First-principles data

Q: What does ωB97X-D3(BJ) give for gaseous SiMe2(SiH3) (name: dimethyl(silyl)silicon)?
A: The Hirshfeld charge on the central Si atom is 0.19 e, the Hirshfeld charge on each methyl ligand is -0.07 e, the Hirshfeld charge on the silyl ligand is -0.05 e, the Hirshfeld spin population on the central Si atom is 0.73, the Hirshfeld spin population on each methyl ligand is 0.07 and the Hirshfeld spin population on the silyl ligand is 0.12.

Q: What does ωB97X-D3(BJ) give for gaseous SiMe(SiH3)⁺ (doublet, cation of: methyl(silyl)silicon)?
A: The Hirshfeld charge on the central Si atom is 0.58 e, the Hirshfeld charge on the methyl ligand is 0.11 e, the Hirshfeld charge on the silyl ligand is 0.30 e, the Hirshfeld spin population on the central Si atom is 0.71, the Hirshfeld spin population on the methyl ligand is 0.10 and the Hirshfeld spin population on the silyl ligand is 0.19.

Q: What does ωB97X-D3(BJ) give for gaseous Si(SiH3)Cl3⁻ (doublet, anion of: trichloro(silyl)silane)?
A: The Hirshfeld charge on the central Si atom is 0.07 e, the Hirshfeld charge on the silyl ligand is -0.17 e, the least positive Hirshfeld charge on one Cl atom is -0.33 e, the most positive Hirshfeld charge on one Cl atom is -0.22 e, the Hirshfeld spin population on the central Si atom is 0.55 and the Hirshfeld spin population on the silyl ligand is 0.06.

Q: What does ωB97X-D3(BJ) give for gaseous SiMe2F(NHSiMe3) (name: fluorodimethyl(trimethylsilylamino)silane)?
A: The Hirshfeld charge on the central Si atom is 0.47 e, the Hirshfeld charge on each methyl ligand is -0.07 e, the Hirshfeld charge on the F atom is -0.22 e and the Hirshfeld charge on the trimethylsilylamido ligand is -0.10 e.

Task: estimate the ωB97X-D3(BJ) result for gaseous Si(CH2SiMe3)(OMe)3 (name: trimethoxy(trimethylsilylmethyl)silane).
Answer: Hirshfeld charge on the central Si atom 0.51 e, Hirshfeld charge on the trimethylsilylmethyl ligand -0.07 e, least positive Hirshfeld charge on one methoxo ligand -0.15 e and most positive Hirshfeld charge on one methoxo ligand -0.14 e

Q: What does ωB97X-D3(BJ) give for gaseous SiH2(SiMe3)⁻ (singlet, anion of: dihydrido(trimethylsilyl)silicon)?
A: The Hirshfeld charge on the central Si atom is -0.38 e, the Hirshfeld charge on each lone H on the central Si is -0.14 e and the Hirshfeld charge on the trimethylsilyl ligand is -0.33 e.

Task: estimate the ωB97X-D3(BJ) result for gaseous SiMe2(OSiH3)⁻ (singlet, anion of: dimethyl(siloxo)silicon).
Answer: Hirshfeld charge on the central Si atom -0.06 e, Hirshfeld charge on each methyl ligand -0.25 e and Hirshfeld charge on the siloxo ligand -0.44 e